Calculated properties

Compound & Space group & System & Theory & Remark & Result \\
\hline
monoclinic Ga$_{2}$O$_{3}$ & - & S substitutional on O, O site of threefold coordination with two octahedrally coordinated Ga neighbors, +2 charge state, S displaced off the site, without scattering by free carriers, defect density 1×10^20 cm^-3 & r2SCAN + T-matrix and Boltzmann transport & this method missed its lab check on dopants that give free carriers; the longest shear waves are probably too slow & mean phonon-defect scattering rate from the mass change alone (1 THz) 0.0041 ns⁻¹ \\
amorphous indium gallium zinc oxide with an atomic ratio of In:Ga:Zn = 1:2:1 & - & O atom (neighbours Ga at 1.83 Å (which has 4 O), Ga at 1.85 Å (5 O), Zn at 1.97 Å (4 O), Ga at 2.31 Å (4 O); 3.03 Å from the defect) at an O vacancy (charge 0; the missing O was bonded to 1 In and 2 Ga; nearest metals Ga at 1.5 Å, Ga at 1.6 Å, In at 2.3 Å, Zn at 2.9 Å and Zn at 2.9 Å) & r2SCAN with half a core hole & such values missed their lab check; a learned potential made the glass & shift of the onset of the O K-edge absorption (relative to the same atom without the defect) -0.43 eV; shift of the centroid of the O K-edge absorption (relative to the same atom without the defect) 0.02 eV \\
wurtzite GaN & No. 186 & Rh at an interstitial site, charge 0, spin 1/2, about C1 symmetry, nucleus: N with 3 Ga at 1.85 to 2.10 Å and 1 Rh at 1.92 Å, 1.92 Å from the atom with the most spin & PBEsol on HSE06 geometries & - & isotropic ¹⁴N hyperfine coupling a 7.96 MHz; axial ¹⁴N hyperfine coupling b (A∥ = a + 2b) 12.5 MHz; net spin on the atom (in its Voronoi cell) 0.258 electrons \\
ZrSiO4 & I41/amd & La on Zr's site next to P on Si's site, in its lowest form at each charge & r²SCAN & not checked against measurements & lowest principal value of the elastic dipole (positive if it expands the crystal) (charge -2, Fermi level at the valence band top) 27.6 eV; middle principal value of the elastic dipole (positive if it expands the crystal) (charge -2, Fermi level at the valence band top) 31.2 eV; highest principal value of the elastic dipole (positive if it expands the crystal) (charge -2, Fermi level at the valence band top) 40.7 eV \\
a bilayer of H-MoSeTe (Se-Mo-Te from the bottom) on H-MoSeTe (Te-Mo-Se from the bottom) sliding from AbA BcB to AbA CaC stacking & - & sites lettered from the bottom, anions in capitals & rev-vdW-DF2 & not checked against measurements; sensitive to the choice of valence shells & interlayer binding energy 23.23 meV/Å²; sliding barrier 20.79 meV per unit cell; sliding barrier per area 2.066 meV/Å²; peak interlayer shear stress 532 MPa \\
amorphous In-Zn-O with In:Zn = 1:3 & - & O atom (bonded to 2 In and 2 Zn; 2.06 Å from the defect) at interstitial H (charge -1; as a hydroxyl; nearest metals Zn at 2.5 Å, Zn at 2.6 Å, Zn at 2.7 Å, Zn at 2.7 Å and In at 2.9 Å) & HSE06 on r2SCAN geometries & such values missed their lab check; a learned potential made the glass; it may ionize in a larger cell; metals trap two of the electrons, and in HSE06 such forms are almost never as stable as charge +1; includes a lasting rearrangement of the glass & quadrupole coupling C_Q of ¹⁷O -2.30 MHz \\
the gas-phase protolysis Al(C2H5)Cl2 + HCl → AlCl3 + C2H6 & - & - & PBE0-D3(BJ)//ωB97X-D3(BJ) & the same calculation in ωB97M-V missed its lab check on activation energies & activation enthalpy at 298 K (from separated reactants, singlet path) -4.9 kJ/mol \\
the product complex of the gas-phase protolysis Hf(CH3O)4 + HBr → Hf(CH3O)3Br + CH3OH & - & singlet & PW6B95-D3(BJ)//ωB97X-D3(BJ) & not checked against measurements & enthalpy at 298 K relative to the separated reactants -92.8 kJ/mol \\